Formula & Case & Method & Remark & Molecular desorption activation energy from the local Arrhenius slope at 400 °C [eV] & log10 of the prefactor of molecular desorption in s⁻¹ at 400 °C & log10 k$_{des}$ (k$_{des}$ in s⁻¹) for desorption of the intact molecule at 250 °C & log10 k$_{des}$ (k$_{des}$ in s⁻¹) for desorption of the intact molecule at 400 °C \\
\hline
amorphous SiO$_{2}$ with 4.1×10¹⁴ OH/cm² & MoCl5 adsorbed on a full inhibitor layer of phenylphosphonic acid (bound by PhPO3H2 + OH* → PC6H6O3* + H2O; 3.4 per nm²), 1.45 nm² surface unit cell & transition-state theory on r2SCAN+rVV10 & not checked against measurements; one patch of a glass that a learned potential made; the slab has a lower form; with estimated vibrations & 0.48 & 16.5 & 11.9 & 12.9 \\